Q³ α-cristobalite SiO$_{2}$(101) surface (4.9 SiOH nm⁻²), band of the bend of OH bonded to Hf and Si (one mode per cell) at the reacting site after the step Hf-O-H* + SiH3(NiPr2) → Hf-O-SiH3* + HNiPr2 (earlier: HfCl4 binds at O-H and loses Cl as HCl, then H2O replaces the grafted group's Cl with OH, releasing HCl (three times)), slab model with a cell area of 1.6 nm² | rev-vdW-DF2 (remark: such values missed their lab check in r2SCAN+rVV10; the product may have lower forms) | harmonic wavenumber 984 cm-1